DFT results

compound & experiment & functional & net moment [μB per atom] \\
\hline
Heusler SnCo$_{2}$Ti & saturation moment per atom = 0.482 μB (at 4.2 or 5 K) & vdW-DF-cx & 0.43 \\